DFT results

Crystal, Theory, Remark, lg(k_fwd/s⁻¹) at 200 °C, lg(k_fwd/s⁻¹) at 300 °C, lg(k_fwd/s⁻¹) at 400 °C, "300 °C reverse rate constant per site at unit coverages, log10(k/s⁻¹)", Common logarithm of the reaction probability per molecule striking the surface from the gas at 300 °C
*CH3OH → *CH2OH + *H over Rh(111), harmonic transition-state theory on rev-vdW-DF2, this method missed its lab check on barriers, 6.4, 7.4, 8.1, 6.3, -3.3
dissociation of adsorbed Nb(CH3O)5 into adsorbed Nb(CH3O)4 and CH3O on the Si-terminated NbSi2(10-12) surface, harmonic transition-state theory on r2SCAN+rVV10//rev-vdW-DF2, the same calculation in rev-vdW-DF2 missed its lab check on barriers; the saddle has no imaginary mode on a rigid slab, 12.1, 12.3, 12.4, 7.0, 0.0